Calculated properties

crystal & symmetry & system & method & remark & result \\
\hline
α-cristobalite SiO$_2$(101) with a single-silanol density of 4.9 nm⁻² & - & band of the Sn-O stretch of OH bonded to Sn (the higher in wavenumber of 2 such; one mode per cell) at the reacting site before the step Sn-O-H* + HfCl4 → Sn-O-HfCl3* + HCl (earlier: SnCl4 binds at O-H and loses Cl as HCl, then H2O replaces the grafted group's Cl with OH, releasing HCl (three times)), 1.6 nm² cell & rev-vdW-DF2 & - & mean length of the stretching bonds 1.978 Å \\
silicon (Si) & - & N on a lattice site complexed with C on a lattice site (NSi–CSi), net spin 1 μB at charge 0 and 0 μB at charge -1 & HSE06 hybrid DFT & such values missed their lab check & emission width at 0 K (electron capture at charge 0) 0.15 eV; emission width at 0 K (hole capture at charge -1) 0.15 eV \\
O vacancy with added H near the interface of monoclinic HfO$_2$(001) on amorphous SiO$_2$ & - & 0.2 Å into the monoclinic HfO2 from interface 1 & HSE06 hybrid DFT & one site in one model; not checked against measurements & binding energy (positive if bound) relative to a free H atom (charge -1 before and after) 3.32 eV; binding energy (positive if bound) relative to a free H atom (Fermi level at the CBM of monoclinic HfO2) 3.21 eV \\
single Co adatom on Pb-substituted Ru(0001) (Pb in 1/4 of the top layer) & - & - & transition-state theory on RPBE with PBEsol's prefactor & not checked against measurements; the adatom is metastable, as it's lower once it enters or rearranges the surface; the added element's arrangement is assumed & rate per path of hopping in the easiest direction (25 °C) 0.0041 s⁻¹; rate per path of hopping in the easiest direction (100 °C) 4.8 s⁻¹; rate per path of hopping in the easiest direction (250 °C) 15000 s⁻¹; rate per path of hopping in the easiest direction (400 °C) 1.3e+06 s⁻¹ \\
amorphous HfO2 with 6.7 F per nm² & - & Ru atom (bonded to 10 C, and to Hf of the surface) of intact adsorbed RuCp2, coverage 0.84 per nm² & r²SCAN+rVV10 & one small patch, and a learned potential made the glass; the surface is metastable, as it has a lower form & shortest bond length Ru-C 2.17 Å; longest bond length Ru-C 2.21 Å; bond length Ru-Hf (to the surface) 3.57 Å; height above the adsorbate-free surface's top heavy atom 0.0 Å \\
Ir(CH$_2$CHCH$_2$)$_2$* + O* → Ir(CH$_2$CHCH$_2$)(CH$_2$CHCH)* + OH* on Ir(100) & - & - & rev-vdW-DF2 & this method puts whole depositions too far uphill & reaction energy (each species adsorbed separately) -0.45 eV \\
amorphous Ga-Zn mixed oxide with a molar Ga-to-Zn ratio of 5:1 & - & Ga atom (bonded to 5 O; 3.24 Å from the defect) at an O vacancy with one H 2.8 Å away (charge -1; as H on metal; the missing O was bonded to 3 Ga; the metals nearest to the vacant site are Ga at 1.5 Å, Ga at 1.6 Å, Ga at 2.3 Å, Ga at 2.9 Å and Ga at 3.1 Å) & r2SCAN meta-GGA & not checked against measurements; a learned potential made the glass; metals trap two of the electrons; without the cell's charged background, about 0.2 eV higher per unit of positive charge; with the core hole its sign may differ & initial-state Ga 1s binding-energy shift (relative to its element's mean in the defect-free film) -0.14 eV; initial-state Ga 1s binding-energy shift (relative to the same atom without the defect) -0.23 eV \\
wurtzite GaN & P63mc & B on N's site, charge -1, 1 unpaired electron, no free-carrier scattering, 1e20 defects/cm³, averaged over directions & HSE06 (partly with r²SCAN force constants) + T-matrix and Boltzmann transport & the same calculation in r2SCAN missed its lab check on dopants that give free carriers; the defect's scattering is probably a little low; leaves out scattering by the defect's spin or reorientation; the change in the bonds probably reaches beyond the atoms calculated; from a small supercell, whose images affect the defect strongly & reduction of the lattice thermal conductivity at 300 K 61 %; added thermal resistivity at 300 K 6.5 m K/kW \\
the gas-phase dissociative electron attachment e⁻ + La(SiMe3)Cl2 → La(SiMe3)Cl⁻ + Cl & - & - & PBE0-D3(BJ)//ωB97X-D3(BJ) & not checked against measurements & thermochemical threshold energy at 0 K 4.28 eV \\
gas-phase TS for protolytic formation of Ga(CH$_3$S)F$_2$ from GaF$_3$ and CH$_3$SH with release of HF & - & singlet path & ωB97X-D3(BJ) & - & H-F distance (forming bond) 1.18 Å; H-F Mayer bond order (forming bond) 0.42 \\
corundum (aluminum oxide) & - & Al-site Mg complexed with Al-site Ga (MgAl–GaAl), charge +1, spin 1, about C1 symmetry, nucleus: Mg with 6 O at 1.94 to 2.34 Å, part of the defect, 2.34 Å from the atom with the most spin & PBEsol on HSE06 geometries & - & quadrupole coupling eQVzz/h of ²⁵Mg 9.46 MHz; net spin on the atom (in its Voronoi cell) 0.005 electrons \\
reaction Co(CO)$_4$(g) + 6 SiH$_2$Cl$_2$(g) → CoSi$_2$(s) + 4 SiHCl$_3$(g) + 4 CO(g) + 4 H$_2$(g) & - & - & optB88-vdW//rev-vdW-DF2 & this method missed its lab check, putting depositions too far uphill & electronic reaction energy 0.73 eV; reaction free energy with each gas at 1 bar (200 °C) -2.16 eV; reaction free energy with each gas at 1 bar (300 °C) -2.68 eV; reaction free energy with each gas at 1 bar (400 °C) -3.22 eV \\
NbSi2 & P6222 & Mg migration by the interstitial mechanism & PBEsol on r²SCAN geometries & not checked against measurements & migration barrier (along [001]) 0.93 eV; migration barrier (in all three dimensions) 1.12 eV; solution energy at the highest saddle (against bulk Mg) 5.57 eV \\
amorphous Ga-Zn mixed oxide with a molar Ga-to-Zn ratio of 2:1 & - & O atom (bonded to 2 Ga and 1 Zn; 2.83 Å from the defect) at interstitial H (charge -1; as H on metal; nearest metals Ga at 1.6 Å, Ga at 2.7 Å, Zn at 2.8 Å, Zn at 3.0 Å and Ga at 3.0 Å) & r2SCAN meta-GGA & such values missed their lab check; a learned potential made the glass; usually not the lowest form at this charge; includes a lasting rearrangement of the glass & quadrupole coupling C_Q of ¹⁷O 3.60 MHz; field-gradient asymmetry η 0.55 \\
interstitial H in amorphous In-La oxide (In:La = 5:1) & - & charge -1, with H bonded to In at 1.84 Å, In at 2.41 Å, and 2.44 Å from the nearest O & r2SCAN meta-GGA & a learned potential made the glass; this method's wavenumbers just missed their lab check & highest harmonic wavenumber of H 1397 cm-1; Bader charge of H -0.47 e \\
gaseous SnH3(hmds) & - & name: (bis(trimethylsilyl)amido)trihydridotin & G0W0@ωB97X-D3(BJ)//ωB97X-D3(BJ) & not checked against measurements & binding energy of occupied level 8 (counted from the highest, with levels of like energy grouped) 12.2 eV; binding energy of occupied level 9 (counted from the highest, with levels of like energy grouped) 13.4 eV; binding energy of occupied level 10 (counted from the highest, with levels of like energy grouped) 13.7 eV; binding energy of occupied level 11 (counted from the highest, with levels of like energy grouped) 14.2 eV; binding energy of occupied level 12 (counted from the highest, with levels of like energy grouped) 14.5 eV; binding energy of occupied level 13 (counted from the highest, with levels of like energy grouped) 14.9 eV \\
the aqueous cleavage of the Si-N bond of Si(NH2)2-NH in the ring Si(NH2)2NH(SiH2NH)3 (a cluster model of silicon nitride) by water (helped by H3PO4) & - & 3 further explicit waters, etchant at 1 mol/L, associative path & PBE0-D3(BJ)/SMD//B3LYP-D4 & this method missed its lab check & Gibbs energy of the reactant complex relative to the separated reactants (25 °C) -19.1 kJ/mol; Gibbs energy of the first transition state relative to the separated reactants (Si-O forms, 25 °C) 16.2 kJ/mol; Gibbs energy of the first intermediate relative to the separated reactants (adduct, 25 °C) -37.3 kJ/mol; Gibbs energy of the second transition state relative to the separated reactants (2 H transfers, 25 °C) -27.8 kJ/mol; Gibbs energy of the second intermediate relative to the separated reactants (adduct, 25 °C) -58.5 kJ/mol; Gibbs energy of the third transition state relative to the separated reactants (Si-O forms, 25 °C) -6.0 kJ/mol \\
4H-silicon carbide & - & N interstitial defect complexed with Si-site Ti (N$_\text{i}$–Ti$_\text{Si}$), 4H polytype, charge +2, spin 1/2, on the quasi-cubic site of Si, about Cs symmetry, nucleus: C with 4 Si at 1.84 to 1.89 Å, 3.76 Å from the atom with the most spin, mean of 2 alike & r²SCAN on HSE06 geometries & in a test radical the isotropic part was over 25% off the all-electron value & isotropic ¹³C hyperfine coupling a 11.0 MHz; axial ¹³C hyperfine coupling b (A∥ = a + 2b) 2.49 MHz \\
aluminum nitride (AlN) & - & Al-site Ca complexed with Al-site B (CaAl–BAl), charge +1, spin 1, about C1 symmetry, nucleus: Al with 4 N at 1.87 to 1.90 Å, 4.31 Å from the atom with the most spin & DD-PBE0 on HSE06 geometries & the isotropic part lacks core polarization & isotropic ²⁷Al hyperfine coupling a -14.4 MHz; axial ²⁷Al hyperfine coupling b (A∥ = a + 2b) 0.52 MHz \\
HCOOH* → HCOO* + H* on acac-precovered Rh(211) (1.7 acac/nm²) & - & 1.78 nm² cell, acac: acetylacetonate & harmonic transition-state theory on RPBE//rev-vdW-DF2 & - & log10 of the forward rate constant in s⁻¹ (200 °C) 11.4; log10 of the forward rate constant in s⁻¹ (300 °C) 11.7; log10 of the forward rate constant in s⁻¹ (400 °C) 11.9; log10 of the backward rate constant in s⁻¹ (300 °C, per site at unit coverages) 3.6 \\
amorphous Al2O3 on amorphous InGaZn4O7 & - & O atom (bonded to 3 Al at 1.73 to 2.01 Å; 1.4 Å from the defect's centre; 2.3 Å into the amorphous Al2O3 from the interface) at an O vacancy with added 2 H (charge +2; 1.4 Å into the amorphous Al2O3 from the interface) in a stack & PBEsol ΔSCF on HSE06 geometries & atoms' shifts narrowly missed their lab check; one small model of the interface; includes a wider rearrangement of the stack & core-level O 1s binding-energy shift (relative to the mean line inside the amorphous Al2O3 without the defect) 0.54 eV; initial-state part of the O 1s shift (relative to the mean line inside the amorphous Al2O3 without the defect) 0.65 eV; final-state (screening) part of the O 1s shift (relative to the mean line inside the amorphous Al2O3 without the defect) -0.11 eV \\
gas-phase abstraction Cu(P(CH3)3)(acac) + H → Cu(CH3C(O)CHC(CH2)O)(P(CH3)3) + H2 & - & acac: acetylacetonate & ωB97X-D3(BJ) & - & Hirshfeld charge on the Cu in the first product 0.28 e; H-H distance (new bond in the second product) 0.76 Å; H-H Mayer bond order (new bond in the second product) 1.00 \\
amorphous In-Zn mixed oxide with a molar In-to-Zn ratio of 1:5 & - & O atom (bonded to 3 In and 1 Zn; 3.11 Å from the defect) at an O vacancy (charge +2; the missing O was bonded to 2 In and 2 Zn; nearest metals In at 2.4 Å, In at 2.5 Å, Zn at 2.6 Å, Zn at 2.6 Å and Zn at 3.4 Å) & r2SCAN meta-GGA & not checked against measurements; a learned potential made the glass; without the cell's charged background, about 0.2 eV higher per unit of positive charge; with the core hole its sign may differ & initial-state O 1s binding-energy shift (relative to its element's mean in the defect-free film) 0.32 eV; initial-state O 1s binding-energy shift (relative to the same atom without the defect) -0.01 eV \\
rutile tin dioxide & - & Sn-site Os (OsSn), in its lowest form at each charge & HSE06 hybrid DFT & the supercell may bias an open shell's anisotropy; not checked against measurements & lowest principal value of the elastic dipole (positive if it expands the crystal) (charge 0) -5.4 eV; middle principal value of the elastic dipole (positive if it expands the crystal) (charge 0) -4.8 eV; highest principal value of the elastic dipole (positive if it expands the crystal) (charge 0) -2.3 eV \\
the reaction Si2H6* → SiH3SiH2* + H* on Si-terminated Mo3Si(110) precovered with 7.4 Br per nm² & - & 1.35 nm² cell & harmonic transition-state theory on RPBE//rev-vdW-DF2 & the layer rearranges into a higher form than its reference, and a lower one may exist & log10 of the reaction probability per collision from the gas (300 °C, if the layer doesn't block it) -20.8 \\
OH-terminated amorphous InGaZnO$_4$ (6.9 OH nm⁻²) & - & band of the bend of OH bonded to Ga and In (the lower in wavenumber of 2 such; one mode per cell) at the reacting site before the step O-GaMe2* + H2O → O-GaMe(OH)* + CH4 (earlier: GaMe3 binds at O-H and loses Me as CH4), 1.2 nm² cell & DFT (PBEsol) & not checked against measurements; one small patch, and a learned potential made the glass; noisy force constants & infrared intensity (per cell, field normal to the surface) 0.8 km/mol \\
non-crystalline Ga$_2$O$_3$ & - & O atom (bonded to 3 Ga; 3.36 Å from the defect) at interstitial H (charge -1; as H on metal; nearest metals Ga at 1.6 Å, Ga at 1.8 Å, Ga at 3.3 Å, Ga at 3.3 Å and Ga at 3.4 Å) & LAK on r²SCAN geometries & such values missed their lab check; a learned potential made the glass; usually not the lowest form at this charge & quadrupole coupling C_Q of ¹⁷O -4.67 MHz \\